Task: estimate the r²SCAN result for the (001) surface plane of tetragonal Cu2CdSiSe4 (I-42m) (remark: on (001), next to Cu).
Answer: r²SCAN barrier height ΔE‡ for dissociating adsorbed CH4 2.15 eV, dissociative adsorption barrier of gas-phase CH4 (r2SCAN) 2.076 eV and TS energy for CH4 bond scission calculated with the r2SCAN meta-GGA 2.08 eV